Simulation summary

HSE06 run on Al2B4As3PSb2 (No. 8) finished: arithmetic mean of the Voigt and Reuss shear moduli = 76.76 GPa, VRH-averaged elastic modulus E = 184.4 GPa, energy relative to the composition-weighted average of AlB2P2Sb and AlB2As2Sb in their P3m1 forms = -23.32 meV atom⁻¹, Poisson's ratio (Voigt–Reuss–Hill average) = 0.201, Vickers hardness predicted by an empirical model = 11.59 GPa, longitudinal wave speed c_L in a polycrystal = 6.639 km s⁻¹
MEAM (force field) run on Fe4Pd5 (No. 139) (remark: doubtful: the cell is unstable against strain in DFT) finished: arithmetic mean of the Voigt and Reuss shear moduli = 45.06 GPa, VRH-averaged elastic modulus E = 124.2 GPa, second-order elastic constant C11 = 228.4 GPa, second-order elastic constant C12 = 121.4 GPa, second-order elastic constant C13 = 156.6 GPa, second-order elastic constant C33 = 203.6 GPa
MACE-MPA-0 (machine-learned potential) run on Pt2Ni8Ga (No. 12) finished: arithmetic mean of the Voigt and Reuss shear moduli = 77.34 GPa, VRH-averaged elastic modulus E = 205.5 GPa, Poisson's ratio (Voigt–Reuss–Hill average) = 0.329, longitudinal wave speed c_L in a polycrystal = 5.107 km s⁻¹, transverse wave speed c_T in a polycrystalline solid = 2.579 km s⁻¹, Debye temperature from elastic wave velocities = 375.3 K
PBEsol run on CuSbS (No. 62) finished: arithmetic mean of the Voigt and Reuss shear moduli = 23.49 GPa, VRH-averaged elastic modulus E = 63.01 GPa, Poisson's ratio (Voigt–Reuss–Hill average) = 0.341, longitudinal wave speed c_L in a polycrystal = 4.206 km s⁻¹, transverse wave speed c_T in a polycrystalline solid = 2.064 km s⁻¹, Debye temperature from elastic wave velocities = 246.9 K
PET-OMat-S (machine-learned potential) run on VZn2Ga (No. 123) finished: arithmetic mean of the Voigt and Reuss shear moduli = 64.82 GPa, VRH-averaged elastic modulus E = 163.2 GPa, second-order elastic constant C11 = 190.0 GPa, second-order elastic constant C12 = 90.65 GPa, second-order elastic constant C13 = 70.85 GPa, second-order elastic constant C33 = 173.2 GPa
MACE-MPA-0 (machine-learned potential) run on NbMo4Cr (No. 123) finished: arithmetic mean of the Voigt and Reuss shear moduli = 104.0 GPa, VRH-averaged elastic modulus E = 278.9 GPa, second-order elastic constant C11 = 494.9 GPa, second-order elastic constant C12 = 175.4 GPa, second-order elastic constant C13 = 184.9 GPa, second-order elastic constant C33 = 540.4 GPa
MACE-MPA-0 (machine-learned potential) run on ordered HgSe0.25S0.75 (No. 8) finished: arithmetic mean of the Voigt and Reuss shear moduli = 13.62 GPa, VRH-averaged elastic modulus E = 37.09 GPa, energy relative to the composition-weighted average of HgSe and HgS in their P63mc forms = 1.437 meV atom⁻¹, Poisson's ratio (Voigt–Reuss–Hill average) = 0.362, longitudinal wave speed c_L in a polycrystal = 2.951 km s⁻¹, transverse wave speed c_T in a polycrystalline solid = 1.373 km s⁻¹
MACE-MPA-0 (machine-learned potential) run on La8Sb3As2S3 (C2/m) finished: arithmetic mean of the Voigt and Reuss shear moduli = 35.48 GPa, VRH-averaged elastic modulus E = 89.28 GPa, highest Gamma-point phonon wavenumber of the calculated cell = 195.7 1/cm, energy relative to the composition-weighted average of La8As5S3 and La8Sb5S3 in their R-3m forms = 29.88 meV atom⁻¹, Poisson's ratio (Voigt–Reuss–Hill average) = 0.258, longitudinal wave speed c_L in a polycrystal = 4.284 km s⁻¹
PET-OMat-S (machine-learned potential) run on Mg2HgZnSe4 (I-42m) finished: arithmetic mean of the Voigt and Reuss shear moduli = 17.81 GPa, VRH-averaged elastic modulus E = 47.41 GPa, second-order elastic constant C11 = 61.91 GPa, second-order elastic constant C12 = 39.86 GPa, second-order elastic constant C13 = 39.38 GPa, second-order elastic constant C33 = 59.57 GPa
PET-OMat-S (machine-learned potential) run on MoCrP4 (Cm) finished: arithmetic mean of the Voigt and Reuss shear moduli = 104.5 GPa, VRH-averaged elastic modulus E = 256.9 GPa, highest Gamma-point phonon wavenumber of the calculated cell = 463.5 1/cm, Poisson's ratio (Voigt–Reuss–Hill average) = 0.230, longitudinal wave speed c_L in a polycrystal = 7.367 km s⁻¹, transverse wave speed c_T in a polycrystalline solid = 4.365 km s⁻¹
PBEsol run on Mg2Hg4S2Te3Se (No. 1) finished: arithmetic mean of the Voigt and Reuss shear moduli = 13.83 GPa, VRH-averaged elastic modulus E = 37.66 GPa, highest Gamma-point phonon wavenumber of the calculated cell = 339.9 1/cm, energy relative to the composition-weighted average of MgHg2STe2 and MgHg2SSe2 in their Cm forms = -3.322 meV atom⁻¹, Poisson's ratio (Voigt–Reuss–Hill average) = 0.362, longitudinal wave speed c_L in a polycrystal = 3.143 km s⁻¹
MACE-MPA-0 (machine-learned potential) run on Ge4Se5O3 (P1) finished: arithmetic mean of the Voigt and Reuss shear moduli = 13.23 GPa, VRH-averaged elastic modulus E = 32.27 GPa, highest Gamma-point phonon wavenumber of the calculated cell = 706.5 1/cm, Poisson's ratio (Voigt–Reuss–Hill average) = 0.219, longitudinal wave speed c_L in a polycrystal = 2.956 km s⁻¹, transverse wave speed c_T in a polycrystalline solid = 1.772 km s⁻¹
MACE-MPA-0 (machine-learned potential) run on LiCd2GaSe4 (No. 121) finished: arithmetic mean of the Voigt and Reuss shear moduli = 15.22 GPa, VRH-averaged elastic modulus E = 40.02 GPa, second-order elastic constant C11 = 47.79 GPa, second-order elastic constant C12 = 27.22 GPa, second-order elastic constant C13 = 31.19 GPa, second-order elastic constant C33 = 49.27 GPa
PBEsol run on MgZnSi2As4 (Ama2) finished: arithmetic mean of the Voigt and Reuss shear moduli = 24.65 GPa, VRH-averaged elastic modulus E = 65.36 GPa, highest Gamma-point phonon wavenumber of the calculated cell = 442.0 1/cm, Poisson's ratio (Voigt–Reuss–Hill average) = 0.326, longitudinal wave speed c_L in a polycrystal = 4.840 km s⁻¹, transverse wave speed c_T in a polycrystalline solid = 2.460 km s⁻¹
MACE-MPA-0 (machine-learned potential) run on MnFeCo3Ni3 (No. 12) finished: arithmetic mean of the Voigt and Reuss shear moduli = 94.43 GPa, VRH-averaged elastic modulus E = 242.5 GPa, Poisson's ratio (Voigt–Reuss–Hill average) = 0.284, longitudinal wave speed c_L in a polycrystal = 6.060 km s⁻¹, transverse wave speed c_T in a polycrystalline solid = 3.328 km s⁻¹, Debye temperature from elastic wave velocities = 492.4 K
MACE-MPA-0 (machine-learned potential) run on ordered ZnSi0.75Ge0.25O3 (No. 2) finished: arithmetic mean of the Voigt and Reuss shear moduli = 119.4 GPa, VRH-averaged elastic modulus E = 303.2 GPa, highest Gamma-point phonon wavenumber of the calculated cell = 772.0 1/cm, energy relative to the composition-weighted average of ZnGeO3 and ZnSiO3 in their Pnma forms = 4.537 meV atom⁻¹, Poisson's ratio (Voigt–Reuss–Hill average) = 0.270, longitudinal wave speed c_L in a polycrystal = 8.145 km s⁻¹
SevenNet-0+D3(BJ) (machine-learned potential) run on InSb2S4F (No. 12) finished: arithmetic mean of the Voigt and Reuss shear moduli = 16.92 GPa, VRH-averaged elastic modulus E = 44.30 GPa, Poisson's ratio (Voigt–Reuss–Hill average) = 0.309
rVV10 run on Li2ReBr6 (P-31m) (remark: not the ground state) finished: arithmetic mean of the Voigt and Reuss shear moduli = 8.79 GPa, VRH-averaged elastic modulus E = 22.69 GPa, second-order elastic constant C11 = 43.88 GPa, second-order elastic constant C12 = 13.00 GPa, second-order elastic constant C13 = 6.73 GPa, second-order elastic constant C33 = 27.53 GPa
EAM (force field) run on Ti12Mo2FeNi (Cmmm) finished: arithmetic mean of the Voigt and Reuss shear moduli = 40.80 GPa, VRH-averaged elastic modulus E = 110.4 GPa, highest Gamma-point phonon wavenumber of the calculated cell = 305.0 1/cm, energy relative to the composition-weighted average of Ti6MoFe and Ti6MoNi in their I4/mmm forms = 0.053 meV atom⁻¹, Poisson's ratio (Voigt–Reuss–Hill average) = 0.353, longitudinal wave speed c_L in a polycrystal = 5.697 km s⁻¹
SevenNet-0 (machine-learned potential) run on ZrAuIn (P63/mmc) finished: arithmetic mean of the Voigt and Reuss shear moduli = 6.13 GPa, VRH-averaged elastic modulus E = 18.02 GPa, second-order elastic constant C11 = 118.8 GPa, second-order elastic constant C12 = 117.0 GPa, second-order elastic constant C13 = 75.03 GPa, second-order elastic constant C33 = 137.5 GPa
PET-OMAD-S (machine-learned potential) run on BaSrMg12Zn8 (P-6m2) finished: arithmetic mean of the Voigt and Reuss shear moduli = 25.76 GPa, VRH-averaged elastic modulus E = 63.50 GPa, second-order elastic constant C11 = 70.42 GPa, second-order elastic constant C12 = 26.43 GPa, second-order elastic constant C13 = 21.58 GPa, second-order elastic constant C33 = 76.37 GPa
PET-MAD-S 1.6 (machine-learned potential) run on ordered InP0.25As0.75 (No. 31) finished: arithmetic mean of the Voigt and Reuss shear moduli = 25.38 GPa, VRH-averaged elastic modulus E = 66.40 GPa, Poisson's ratio (Voigt–Reuss–Hill average) = 0.308, Vickers hardness predicted by an empirical model = 3.832 GPa, longitudinal wave speed c_L in a polycrystal = 4.133 km s⁻¹, transverse wave speed c_T in a polycrystalline solid = 2.177 km s⁻¹
PET-OMat-S (machine-learned potential) run on CaLaPdAg (Pm) finished: arithmetic mean of the Voigt and Reuss shear moduli = 17.02 GPa, VRH-averaged elastic modulus E = 45.60 GPa, Poisson's ratio (Voigt–Reuss–Hill average) = 0.339, longitudinal wave speed c_L in a polycrystal = 3.370 km s⁻¹, transverse wave speed c_T in a polycrystalline solid = 1.662 km s⁻¹, Debye temperature from elastic wave velocities = 186.3 K
PET-OMAD-S+D3(BJ) (machine-learned potential) run on ZrPtSSe3 (No. 6) finished: arithmetic mean of the Voigt and Reuss shear moduli = 29.21 GPa, VRH-averaged elastic modulus E = 74.26 GPa, Poisson's ratio (Voigt–Reuss–Hill average) = 0.271
PBEsol run on ordered Cd0.25Hg0.25Zn0.5Se (No. 6) finished: arithmetic mean of the Voigt and Reuss shear moduli = 19.39 GPa, VRH-averaged elastic modulus E = 52.19 GPa, highest Gamma-point phonon wavenumber of the calculated cell = 210.3 1/cm, Poisson's ratio (Voigt–Reuss–Hill average) = 0.346, longitudinal wave speed c_L in a polycrystal = 3.638 km s⁻¹, transverse wave speed c_T in a polycrystalline solid = 1.767 km s⁻¹
PET-OMat-S (machine-learned potential) run on AuAg4In (P3m1) finished: arithmetic mean of the Voigt and Reuss shear moduli = 22.80 GPa, VRH-averaged elastic modulus E = 62.43 GPa, second-order elastic constant C11 = 101.6 GPa, second-order elastic constant C12 = 67.58 GPa, second-order elastic constant C13 = 62.59 GPa, second-order elastic constant C33 = 128.5 GPa
MACE-MPA-0 (machine-learned potential) run on ordered GaSi0.5Ge0.5O3 (No. 157) finished: arithmetic mean of the Voigt and Reuss shear moduli = 57.80 GPa, VRH-averaged elastic modulus E = 148.9 GPa, highest Gamma-point phonon wavenumber of the calculated cell = 801.7 1/cm, energy relative to the composition-weighted average of GaGeO3 and GaSiO3 in their P-31m forms = -14.23 meV atom⁻¹, Poisson's ratio (Voigt–Reuss–Hill average) = 0.288, longitudinal wave speed c_L in a polycrystal = 6.605 km s⁻¹
PET-OMAD-S+D3(BJ) (machine-learned potential) run on Cd6S4TeSe (No. 5) finished: arithmetic mean of the Voigt and Reuss shear moduli = 34.97 GPa, VRH-averaged elastic modulus E = 91.01 GPa, highest Gamma-point phonon wavenumber of the calculated cell = 280.6 1/cm, Poisson's ratio (Voigt–Reuss–Hill average) = 0.301, longitudinal wave speed c_L in a polycrystal = 4.257 km s⁻¹, transverse wave speed c_T in a polycrystalline solid = 2.270 km s⁻¹
HSE06 run on InAl2P3 (No. 9) finished: arithmetic mean of the Voigt and Reuss shear moduli = 45.72 GPa, VRH-averaged elastic modulus E = 116.0 GPa, Poisson's ratio (Voigt–Reuss–Hill average) = 0.269, Vickers hardness predicted by an empirical model = 6.903 GPa, longitudinal wave speed c_L in a polycrystal = 6.624 km s⁻¹, transverse wave speed c_T in a polycrystalline solid = 3.726 km s⁻¹
PBEsol run on TiRuPtSn (Imm2) finished: arithmetic mean of the Voigt and Reuss shear moduli = 77.47 GPa, VRH-averaged elastic modulus E = 207.2 GPa, Poisson's ratio (Voigt–Reuss–Hill average) = 0.338, longitudinal wave speed c_L in a polycrystal = 5.068 km s⁻¹, transverse wave speed c_T in a polycrystalline solid = 2.510 km s⁻¹, Debye temperature from elastic wave velocities = 335.5 K
PET-MAD-S 1.6+D3(BJ) (machine-learned potential) run on CaFAt (No. 129) finished: arithmetic mean of the Voigt and Reuss shear moduli = 15.58 GPa, VRH-averaged elastic modulus E = 37.48 GPa, second-order elastic constant C11 = 73.97 GPa, second-order elastic constant C12 = 11.63 GPa, second-order elastic constant C13 = 6.78 GPa, second-order elastic constant C33 = 22.14 GPa
PBEsol run on AuAlSe2 (C2/m) finished: arithmetic mean of the Voigt and Reuss shear moduli = 20.55 GPa, VRH-averaged elastic modulus E = 55.97 GPa, Poisson's ratio (Voigt–Reuss–Hill average) = 0.362, longitudinal wave speed c_L in a polycrystal = 3.675 km s⁻¹, transverse wave speed c_T in a polycrystalline solid = 1.710 km s⁻¹, Debye temperature from elastic wave velocities = 202.9 K